r2SCAN+rVV10 predicts that C13H14FNO2S2Si (space group P-1) has an electron effective mass at 18° from [1−10] of 25 m₀ and an electron effective mass along a direction 20° from [100] of 48 m₀.
DFT (r2SCAN) gives LiPmS2 (space group R-3m) an electron mass m* in the basal (ab) plane of 0.45 m₀ and a conduction-band effective mass along c of 0.52 m₀.
DFT (r2SCAN) predicts that Ba2PbO3 (space group P-1) has an electron effective mass at 16° from [1−10] of 0.74 m₀, an electron effective mass at 15° from [111] of 0.96 m₀ and an electron effective mass at 8° from [01−1] of 2.1 m₀.
DFT (r2SCAN) predicts that Nb4Sr5O15 (space group P-3m1) has an electron mass m* in the basal (ab) plane of 0.96 m₀ and a conduction-band effective mass along c of 7.1 m₀.
r2SCAN+rVV10 gives TaTl3SeS3 (space group R3m) an electron mass m* in the basal (ab) plane of 1.7 m₀ and a conduction-band effective mass along c of 0.55 m₀.
DFT (r2SCAN) predicts that LaSe2H2Cl (space group P21/m) has a me* at 3° from the (100) plane normal of 1.1 m₀ and an effective mass of electrons in the plane perpendicular to that direction of 1.6 m₀.
DFT (r2SCAN) predicts that In2BiLiO6 (space group R3) has an electron mass m* in the basal (ab) plane of 0.27 m₀ and a conduction-band effective mass along c of 0.28 m₀.
r2SCAN+rVV10 gives YSrTlCl6 (space group P-31c) an electron mass m* in the basal (ab) plane of 2.3 m₀ and a conduction-band effective mass along c of 1.2 m₀.
r2SCAN+rVV10 gives C19H16ClNO2 (space group P-1) an electron effective mass at 11° from [1−10] of 7.5 m₀ and an electron mass 18° off the c-axis of 12 m₀.
r2SCAN+rVV10 predicts that C4H8Cl2O2Sn (space group P21/c) has an electron effective mass at 2° from [10−1] of 0.73 m₀, a me* at 24° from the (100) plane normal of 1.3 m₀ and an effective mass of electrons along the crystallographic b axis of 4.2 m₀.
r2SCAN+rVV10 predicts that WNa2S4 (space group I-42m) has an electron mass m* in the basal (ab) plane of 0.95 m₀ and a conduction-band effective mass along c of 0.58 m₀.
r2SCAN+rVV10 gives Na2CsI3 (space group Immm) a conduction-band effective mass along c of 0.33 m₀, an electron effective mass along the a axis of 0.34 m₀ and an effective mass of electrons along the crystallographic b axis of 0.36 m₀.
r2SCAN+rVV10 predicts that LaGa2Br5 (space group C2/c) has an electron effective mass at 12° from [10−1] of 1.3 m₀, an effective mass of electrons along the crystallographic b axis of 2.4 m₀ and a me* along [101] of 2.5 m₀.
DFT (r2SCAN) predicts that benjaminite (Bi7Ag3S12) has an effective mass of electrons along the crystallographic b axis of 0.16 m₀, an electron effective mass along a direction 5° from [100] of 0.75 m₀ and an electron effective mass at 5° from c* of 2.4 m₀.
r2SCAN+rVV10 predicts that Ga2InNaBr8 (space group P-3) has an electron mass m* in the basal (ab) plane of 0.58 m₀ and a conduction-band effective mass along c of 1.1 m₀.
r2SCAN+U gives Mn2Sr2O5 (space group Pbam) a conduction-band effective mass along c of 0.59 m₀, an effective mass of electrons along the crystallographic b axis of 4.6 m₀ and an electron effective mass along the a axis of 5.0 m₀.
r2SCAN+rVV10 gives Ag2Te2O5 (space group Ima2) an electron effective mass along the a axis of 0.38 m₀, an effective mass of electrons along the crystallographic b axis of 0.72 m₀ and a conduction-band effective mass along c of 2.3 m₀.
r2SCAN+rVV10 gives TaTeBr9 (space group P21/m) an electron effective mass at 10° from [101] of 1.1 m₀, an electron effective mass at 13° from [10−1] of 2.5 m₀ and an effective mass of electrons along the crystallographic b axis of 5.5 m₀.
DFT (r2SCAN) gives PrLa4N5 (space group Immm) an electron effective mass along the a axis of 0.22 m₀, an effective mass of electrons along the crystallographic b axis of 0.22 m₀ and a conduction-band effective mass along c of 0.23 m₀.
r2SCAN+rVV10 gives PuAgTlCl5 (space group C2/c) a conduction-band effective mass along c of 8.7 m₀.
r2SCAN+U gives Fe3CuCs2F12 (space group P-1) an electron effective mass along a direction 14° from [100] of 5.0 m₀ and an electron effective mass at 16° from [110] of 19 m₀.
r2SCAN+rVV10 predicts that PtLa2BaTe5 (space group P4/mbm) has an electron mass m* in the basal (ab) plane of 0.40 m₀ and a conduction-band effective mass along c of 0.54 m₀.
r2SCAN+rVV10 gives PdSb2S4 (space group P21/c) an electron mass 17° off the c-axis of 0.51 m₀, a me* at 17° from the (100) plane normal of 1.0 m₀ and an effective mass of electrons along the crystallographic b axis of 1.3 m₀.
DFT (r2SCAN) predicts that Na4U3TiN8 (space group C2) has an effective mass of electrons along the crystallographic b axis of 5.9 m₀ and an electron effective mass along the a axis of 14 m₀.
DFT (r2SCAN) predicts that Bi2YbO4Br (space group P4/mmm) has an electron mass m* in the basal (ab) plane of 23 m₀.
r2SCAN+rVV10 predicts that Mg6Bi3Sb (space group Cmc21) has a conduction-band effective mass along c of 0.20 m₀, an effective mass of electrons along the crystallographic b axis of 0.22 m₀ and an electron effective mass along the a axis of 0.45 m₀.
DFT (r2SCAN) predicts that GaRaLiF6 (space group P312) has an electron mass m* in the basal (ab) plane of 0.52 m₀ and a conduction-band effective mass along c of 0.53 m₀.
DFT (r2SCAN) predicts that Mo2PuKO8 (space group P-3m1) has an electron mass m* in the basal (ab) plane of 4.0 m₀.
r2SCAN+rVV10 gives lithium hexachloroniobate (space group R-3) an electron mass m* in the basal (ab) plane of 1.8 m₀ and a conduction-band effective mass along c of 4.1 m₀.
DFT (r2SCAN) gives Y5La3O12 (space group P1) an electron effective mass at 19° from [011] of 0.65 m₀, an electron effective mass at 20° from [110] of 0.66 m₀ and an electron effective mass at 6° from [101] of 0.69 m₀.
r2SCAN+rVV10 gives C18H9BO3 (space group C2/c) a conduction-band effective mass along c of 1.6 m₀, an effective mass of electrons along the crystallographic b axis of 2.1 m₀ and an effective mass of electrons normal to the (100) plane of 32 m₀.
r2SCAN+rVV10 predicts that C5H6N4O (space group P21) has a me* at 2° from the (100) plane normal of 4.3 m₀, an effective mass of electrons along the crystallographic b axis of 8.6 m₀ and an electron mass 2° off the c-axis of 10 m₀.